Calculated properties

formula & space group & system & method & remark & result \\
\hline
CGe$_{4}$Sn$_{3}$ & #156 & - & hybrid DFT (HSE06) & - & electronic DOS in a window of about ±0.2 eV centered on the Fermi energy 0.083 states/eV per atom \\
AuZnZr$_{2}$ & #123 & (110) face, film 8.7 angstroms in thickness & MVS & - & electronic DOS in a window of about ±0.2 eV centered on the Fermi energy 1.071 states/eV per atom \\
AuZr$_{3}$ & #123 & - & HISS+SOC & - & electronic DOS in a window of about ±0.2 eV centered on the Fermi energy 0.578 states/eV per atom \\
Nb6CN2 & - & (10-10) film, about 9 Å thick (on the ordered crystal's own axes) & DFT-LDA & - & electronic DOS in a window of about ±0.2 eV centered on the Fermi energy 0.695 states/eV per atom \\
AuCa$_{2}$Ge$_{2}$ & #12 & - & r²SCAN+SOC & - & electronic DOS in a window of about ±0.2 eV centered on the Fermi energy 0.283 states/eV per atom \\
V5W4Ru & - & (101) film, about 9 Å thick ({510} on the underlying cubic axes), with Ta for the outermost V & DFT-LDA & - & electronic DOS in a window of about ±0.2 eV centered on the Fermi energy 0.928 states/eV per atom \\
Ni$_{3}$Ru$_{4}$ & #12 & - & DFT (r2SCAN) & - & electronic DOS in a window of about ±0.2 eV centered on the Fermi energy 1.046 states/eV per atom \\
TaMo3 & C2/m & - & optB88-vdW & - & electronic DOS in a window of about ±0.2 eV centered on the Fermi energy 0.479 states/eV per atom \\
SnTaTi & - & (001)-oriented slab, roughly 7 Å in thickness, outermost Sn sites occupied by Sb & optB86b-vdW & - & electronic DOS in a window of about ±0.2 eV centered on the Fermi energy 0.727 states/eV per atom \\
LaMgPd$_{4}$Sc$_{2}$ & #166 & (11$\bar{2}$0) face, film 9.1 angstroms in thickness & hybrid DFT (HSE06) & - & electronic DOS in a window of about ±0.2 eV centered on the Fermi energy 0.490 states/eV per atom \\
Co$_{2}$PdSc$_{3}$ & #123 & (110) face, film 6.7 angstroms in thickness & BEEF-vdW & doubtful & electronic DOS in a window of about ±0.2 eV centered on the Fermi energy 0.812 states/eV per atom \\
CrNb$_{4}$Si$_{3}$ & - & (101)-oriented slab, ca. 9 Å thick & DFT (PBEsol) & - & electronic DOS in a window of about ±0.2 eV centered on the Fermi energy 0.673 states/eV per atom \\
PdNi2B & Cmcm & (010) surface, 8.3 Å film & r²SCAN+rVV10 & - & electronic DOS in a window of about ±0.2 eV centered on the Fermi energy 0.651 states/eV per atom \\
AgMoPt$_{2}$ & #123 & (110) face, film 5.9 angstroms in thickness & hybrid DFT (HSE06) & - & electronic DOS in a window of about ±0.2 eV centered on the Fermi energy 0.421 states/eV per atom \\
CoCrP$_{2}$ & #11 & (001) face, film 11.6 angstroms in thickness & hybrid DFT (HSE06) & - & electronic DOS in a window of about ±0.2 eV centered on the Fermi energy 0.468 states/eV per atom \\
Pd & - & (111) face, film 13.4 angstroms in thickness & DFT-LDA & - & electronic DOS in a window of about ±0.2 eV centered on the Fermi energy 2.379 states/eV per atom \\
1T-Te$_{2}$Ti & - & free-standing 2D crystal, thickness of 3 layers & r²SCAN+D3(BJ) & - & electronic DOS in a window of about ±0.2 eV centered on the Fermi energy 0.399 states/eV per atom \\
TaCo2Ni & I-4m2 & (100) surface, 9.0 Å film & hybrid DFT (HSE06) & - & electronic DOS in a window of about ±0.2 eV centered on the Fermi energy 0.279 states/eV per atom; spin polarization near E$_{F}$ -6.75 %; maximum site-projected spin moment 1.990 Bohr magnetons \\
MoNb$_{5}$Ti$_{2}$ & #139 & (100) face, film 9.1 angstroms in thickness & DFT (PBEsol) & - & electronic DOS in a window of about ±0.2 eV centered on the Fermi energy 1.391 states/eV per atom \\
CaFeMnSi$_{2}$ & #119 & (100) face, film 3.8 angstroms in thickness & hybrid DFT (HSE06) & doubtful & electronic DOS in a window of about ±0.2 eV centered on the Fermi energy 0.301 states/eV per atom; spin polarization near E$_{F}$ 25.60 % \\
GeNiPd$_{5}$Si$_{2}$ & #38 & (010) face, film 11.3 angstroms in thickness & r²SCAN+rVV10 & - & electronic DOS in a window of about ±0.2 eV centered on the Fermi energy 0.256 states/eV per atom \\
Zr2O & P42/mnm & - & hybrid DFT (HSE06) & - & electronic DOS in a window of about ±0.2 eV centered on the Fermi energy 0.378 states/eV per atom \\
Co$_{5}$W & #189 & (10$\bar{1}$0) face, film 15.1 angstroms in thickness & GAM & - & electronic DOS in a window of about ±0.2 eV centered on the Fermi energy 1.188 states/eV per atom; spin polarization near E$_{F}$ -40.39 %; maximum site-projected spin moment 1.677 Bohr magnetons \\
Ba$_{2}$Ir$_{3}$O$_{8}$ & #12 & (110) face, film 5.6 angstroms in thickness & r²SCAN+D3(BJ)-ATM & - & electronic DOS in a window of about ±0.2 eV centered on the Fermi energy 0.451 states/eV per atom \\